ScAgTe2 in P-42_1m, No. 113 by PET-OMAD-S (machine-learned potential) → minimum optical phonon frequency ω_min at the Γ point (imaginary modes negative) 52.82 cm⁻¹
In2AlP2Sb in Cm, No. 8 by r²SCAN (remark: without LO-TO splitting) → highest Γ-point phonon frequency 414 cm⁻¹
SbCu in P63/mmc by PBEsol → bulk resistivity at room temperature 10.9 μΩ·cm
LuMn2O6 in P-31m by SevenNet-0 (machine-learned potential) → elastic stiffness coefficient c44 67.34 GPa, ν_VRH 0.309, longitudinal sound speed in the polycrystalline material 6.074 km/s, transverse elastic wave velocity in the polycrystal 3.193 km/s, θD from elastic constants 474.0 K
VNi6Bi in P4/mmm, -2% biaxial strain in the (001) plane by HISS → density of states within about 0.2 eV of the Fermi energy 0.433 states/eV per atom, strain energy Es 7.825 meV atom⁻¹, mean in-plane stress (negative in compression) -5.594 GPa
In5As3SO2 in Pmm2, No. 25, [100] axis strained uniaxially by +0.8% by PBEsol → minimum optical phonon frequency ω_min at the Γ point (imaginary modes negative) -26.53 cm⁻¹
HfPtNiCu in F-43m, No. 216 by PBEsol (remark: doubtful: the cell is unstable against strain in DFT) → elastic stiffness coefficient c11 152.3 GPa, elastic stiffness coefficient c12 212.5 GPa, elastic stiffness coefficient c44 69.27 GPa
CaYRh2 in Fm-3m, No. 225, cell parameters taken from CaYPt2 by LDA → density of states within about 0.2 eV of the Fermi energy 0.369 states/eV per atom, ⟨vF⟩ 7.621 10⁵ m/s
CsMg4Bi3 in P4/mmm, No. 123 by vdW-DF3-opt1 → theoretical band gap 0.62 eV
W2Co3Al in Cmmm, No. 65, (001)-plane biaxial strain: -2.4% by TM → density of states within about 0.2 eV of the Fermi energy 0.836 states/eV per atom
La2PtTe in R-3m by HISS → θD from elastic constants 174.1 K
Au7Cu in Fm-3m by r²SCAN → atomic volume 16.9 Å^3/atom
Ga4SbAsBi2 in I-4, No. 82 by PBEsol → minimum optical phonon frequency ω_min at the Γ point (imaginary modes negative) 39.82 cm⁻¹
Cs2BaCd2O4 in C2/m by DD-RSH-CAM → theoretical band gap 4.15 eV
CaYIrRh3 in R3m, No. 160 by PBEsol → bulk modulus K 169 GPa
AgCuAl2O4 in P-6m2 by r²SCAN0 → theoretical Eg^dir 4.375 eV
zincblende mercury selenide in F-43m, No. 216, [111] axis strained uniaxially by -1.5% by r²SCAN → strain energy Es 1.095 meV atom⁻¹, axial stress under uniaxial loading (tensile positive) -0.802 GPa
TiMoSe2Te2 in P-6m2, No. 187 by r²SCAN+rVV10 → theoretical band gap 0.00 eV
Mg2Y3Sc in P4/mmm, +1.5% uniaxial strain along [100] by HSE06 → atomic volume 28.5 Å^3/atom
Pt3Rh in Pm-3m, at 2 GPa by r²SCAN (remark: without LO-TO splitting) → highest Γ-point phonon frequency 208 cm⁻¹
Mg5TiAl2 in C222, No. 21 by MACE-MPA-0 (machine-learned potential) (remark: without LO-TO splitting) → highest Γ-point phonon frequency 268 cm⁻¹
thortveitite-type cobalt pyrophosphate by optB88-vdW+U → net magnetization 0.55 Bohr magnetons per atom
PdPtNi8 in P4/m, No. 83 by r²SCAN → atomic volume 11.6 Å^3/atom
Ag2VPO6 in C2/m, No. 12, at 8 GPa by PBEsol → theoretical Eg^dir 1.696 eV